Simulation summary

low-density a-InGaZnO4 model with ρ = 4.75 g·cm⁻³, O atom (bonded to 3 In and 1 Zn; 3.18 Å from the defect) at an O vacancy (charge 0; the missing O was bonded to 3 In; nearest metals In at 1.8 Å, In at 1.9 Å, In at 2.3 Å, Ga at 3.2 Å and Zn at 3.6 Å) / HSE06 on r2SCAN geometries (remark: such values missed their lab check; a learned potential made the glass) / ¹⁷O C_Q: 3.50 MHz
amorphous In-Zn mixed oxide with a molar In-to-Zn ratio of 2:1, O atom (bonded to 4 In; 3.08 Å from the defect) at an O vacancy holding one H (charge +1; as H on metal; the missing O was bonded to 4 In; nearest metals In at 2.1 Å, In at 2.2 Å, In at 2.6 Å, In at 3.0 Å and In at 3.5 Å) / HSE06 on r2SCAN geometries (remark: such values missed their lab check; a learned potential made the glass) / ¹⁷O C_Q: 1.50 MHz
amorphous In-Ga-Zn oxide (In:Ga:Zn = 5:1:6), O atom (bonded to 2 In and 1 Zn; 3.28 Å from the defect) at an O vacancy (charge +2; the missing O was bonded to 1 In, 1 Ga and 2 Zn; nearest metals Zn at 2.0 Å, Ga at 2.1 Å, In at 2.3 Å, Zn at 2.8 Å and Zn at 3.0 Å) / LAK on r2SCAN geometries (remark: such values missed their lab check; a learned potential made the glass) / ¹⁷O C_Q: 3.90 MHz
amorphous In-Ga mixed oxide with a molar In-to-Ga ratio of 3:1, O atom (bonded to 3 In at 2.03 to 2.10 Å), sample 4, generated by quenching, no defect introduced / r2SCAN with semicore states (remark: such values missed their lab check; a learned potential made the glass) / ¹⁷O C_Q: 5.31 MHz